Within r²SCAN, the (11-20) surface of SrNiCuSi [R3m] (8.1 Å film) is found to have an average nearest-neighbor distance of 2.466 angstrom, an extent of the slab's atomic coordinates along the surface normal of 6.836 angstrom and a shortest interatomic distance of 2.220 angstrom.
Within r²SCAN, the (010) surface of Zr2Mo3Ge4 [P21/c] (10.2 Å film) is found to have an average nearest-neighbor distance of 2.588 angstrom, an extent of the slab's atomic coordinates along the surface normal of 8.824 angstrom and a shortest interatomic distance of 2.428 angstrom.
Within r²SCAN, the V7Pt (100) surface [I4/mmm, No. 139] (8.4 Å thick) is found to have an average nearest-neighbor distance of 2.496 angstrom, an extent of the slab's atomic coordinates along the surface normal of 6.302 angstrom and a shortest interatomic distance of 2.438 angstrom.
A sheet of Ge2PtSe2Te2 [C2/m] (2 layers) was studied in HSE06+D3, where its average nearest-neighbor distance equals 2.507 angstrom, its thickness excluding van der Waals radii equals 14.61 angstrom and its average layer spacing d_avg equals 8.383 angstrom.
the Ta4Ir (100) surface [I4/m, No. 87] (3.6 Å thick) was studied in r²SCAN, where its average nearest-neighbor distance equals 2.658 angstrom, its extent of the slab's atomic coordinates along the surface normal equals 2.277 angstrom and its shortest interatomic distance equals 2.624 angstrom.
A (100) thin film of AuCu2In4 (around 11 Å in thickness, indices relative to the ordered structure's axes, outermost In exchanged for Cd) was studied in GGA-PBEsol, where its average nearest-neighbor distance equals 2.623 angstrom, its thickness excluding van der Waals radii equals 9.726 angstrom and its substituent–host NN distance in the slab equals 2.626 angstrom.
A (001) film of SrMgZn (about 8 Å thick (on the ordered crystal's own axes), with Ba for the outermost Sr) was studied in GGA-PBEsol, where its average nearest-neighbor distance equals 3.037 angstrom, its thickness excluding van der Waals radii equals 5.875 angstrom and its substituent–host NN distance in the slab equals 3.424 angstrom.
Within HSE, the CdZn3S3Se (010) surface [Cm, No. 8] (7.8 Å thick) is found to have an average nearest-neighbor distance of 2.330 angstrom, an extent of the slab's atomic coordinates along the surface normal of 6.394 angstrom and a shortest interatomic distance of 2.257 angstrom.
the La3NiCu3 (100) surface [C2/m, No. 12] (10.0 Å thick) was studied in r²SCAN, where its average nearest-neighbor distance equals 2.640 angstrom, its extent of the slab's atomic coordinates along the surface normal equals 9.594 angstrom and its shortest interatomic distance equals 2.360 angstrom.
the SrScP (100) surface [P4/nmm, No. 129] (4.2 Å thick) was studied in r²SCAN, where its average nearest-neighbor distance equals 2.729 angstrom, its extent of the slab's atomic coordinates along the surface normal equals 2.559 angstrom and its shortest interatomic distance equals 2.554 angstrom.
The (11-20) surface of ScSe [P-6m2] (5.4 Å film) was studied in r²SCAN, where its average nearest-neighbor distance equals 2.671 angstrom, its extent of the slab's atomic coordinates along the surface normal equals 4.007 angstrom and its shortest interatomic distance equals 2.622 angstrom.
Within r²SCAN, the PtGeS (110) surface [Pca21, No. 29] (8.3 Å thick) is found to have an average nearest-neighbor distance of 2.323 angstrom, an extent of the slab's atomic coordinates along the surface normal of 8.247 angstrom and a shortest interatomic distance of 2.262 angstrom.